* amorphous Si44N62H26 (a model of SiN:H at 20 at.% H concentration), reaction Si-H + CH3OH → Si-OCH3 + H2 of one molecule with one Si-H bond, attack at a single representative 1.47 Å bond, on a four-coordinate Si with H at 1.47 Å and N at 1.70, 1.73 and 1.78 Å, departing H bound to 1 Si: r²SCAN+rVV10 (remark: not checked against measurements; the glass is a bond-switching model) energy of the molecule beside the bond before it reacts (relative to the free gas and the empty glass) 0.40 eV
* a-HfSiO4, reaction Si-O + H2 → Si-H + H-O of one molecule with one Si-O bond, at one 1.59 Å bond chosen for a low-energy saddle point, where the Si under attack has 4 O neighbours and the leaving O has 1 Si and 1 Hf, its other bond lying at 103° to this one: rev-vdW-DF2 on r²SCAN+rVV10 geometries (remark: not checked against measurements; a learned potential made the glass; the search is unsure in glasses with a metal) energy of the molecule beside the bond before it reacts (relative to the free gas and the empty glass) 0.06 eV
* porous OSG (SiCOH) network of composition Si27C18O45H54 with three Si atoms for every two methyl groups, reaction Si-O + HCl → Si-Cl + H-O of one molecule with one Si-O bond, scissile bond 1.63 Å, one site picked for low product energy, Si reaction center bound to 3 O and 1 C, departing O bound to 2 Si at 151° from the scissile bond: PBE0-D3(BJ) on r²SCAN+rVV10 geometries (remark: not checked against measurements; the glass is a bond-switching model) energy of the molecule beside the bond before it reacts (relative to the free gas and the empty glass) -0.36 eV
* a-SiCN:H with 39 at.% H (modeled as Si36N22C28H54), reaction Si-H + H2O → Si-OH + H2 of one molecule with one Si-H bond, at one 1.48 Å bond picked for a low product, with the attacked Si bonded to 2 H, 1 N and 1 C, and the leaving H to 1 Si: PBE0-D3(BJ) on r²SCAN+rVV10 geometries (remark: not checked against measurements; the glass is a bond-switching model) energy of the molecule beside the bond before it reacts (relative to the free gas and the empty glass) -0.36 eV